We ran rev-vdW-DF2 on NH3/Ru(0001) with 1.3 EtCp nm⁻² preadsorbed (simulation cell of 1.59 nm² in the surface plane) (remark: this method missed its lab check on clean surfaces; the clean surface's cell may differ in width) and found that its ΔE_ads relative to the clean surface (positive = weaker adsorption) is 0.19 eV.
When MoOF4 adsorbed on Mo(110) with an H precoverage of 10.7 nm⁻² (simulation cell of 1.12 nm² in the surface plane) is calculated with RPBE//rev-vdW-DF2 (remark: the same calculation in rev-vdW-DF2 missed its lab check on clean surfaces; it may split as it lands), the ΔE_ads relative to the clean surface (positive = weaker adsorption) is 0.67 eV.
When atomic hydrogen adsorbed on rhodium (111) with hydrogen preadsorbed at 12.7 atoms/nm² (simulation cell of 1.57 nm² in the surface plane) is calculated with optB88-vdW//rev-vdW-DF2 (remark: the same calculation in rev-vdW-DF2 missed its lab check on clean surfaces; the clean surface's cell may differ in width), the ΔE_ads relative to the clean surface (positive = weaker adsorption) is 0.06 eV.
We ran r²SCAN+rVV10//rev-vdW-DF2 on SiF adsorbed on Si-terminated C54-TiSi2(111) precovered with 17.6 Si per nm² (1.36 nm² cell) (remark: the same calculation in rev-vdW-DF2 missed its lab check on clean surfaces; the surface itself rearranges; the layer rearranges into a lower form than its reference; an adsorbed state may be short-lived; the layer has a lower arrangement that the search missed; the search may have missed a lower arrangement of the layer) and found that its ΔE_ads relative to the clean surface (positive = weaker adsorption) is -0.51 eV.
We ran RPBE//rev-vdW-DF2 on Co(CO)3(NO)* on CoSi2(111) (Si-terminated) with 2.7 Co per nm² pre-adsorbed (simulation cell of 1.12 nm² in the surface plane) (remark: the same calculation in rev-vdW-DF2 missed its lab check on clean surfaces; an adsorbed state may be short-lived; it may split as it lands; it binds differently on the clean surface) and found that its ΔE_ads relative to the clean surface (positive = weaker adsorption) is -0.87 eV.
We ran r²SCAN+rVV10//rev-vdW-DF2 on CH2CH adsorbed on Ir(111) precovered with 3.9 CH3C per nm² (1.03 nm² cell) (remark: the same calculation in rev-vdW-DF2 missed its lab check on clean surfaces; an adsorbed state may be short-lived) and found that its ΔE_ads relative to the clean surface (positive = weaker adsorption) is 0.25 eV.
When the Al(CH3)2 adsorbate on a NiAl(110) slab with Al/Ni termination and 2.4 preadsorbed C5H5 per nm² (simulation cell of 1.64 nm² in the surface plane) is calculated with optB88-vdW//rev-vdW-DF2 (remark: the same calculation in rev-vdW-DF2 missed its lab check on clean surfaces; the search may have missed a lower arrangement of the layer; the clean surface's cell may differ in width), the ΔE_ads relative to the clean surface (positive = weaker adsorption) is 0.04 eV.
When HCl adsorbed on Al-terminated θ-CuAl2(001) precovered with 13.7 O per nm² (1.46 nm² cell) is calculated with rev-vdW-DF2 (remark: this method missed its lab check on clean surfaces; the surface itself rearranges; the layer rearranges into a lower form than its reference; an adsorbed state may be short-lived; the layer has a lower arrangement that the search missed; may include a further rebuilding of the surface; it binds differently on the clean surface), the ΔE_ads relative to the clean surface (positive = weaker adsorption) is 0.32 eV.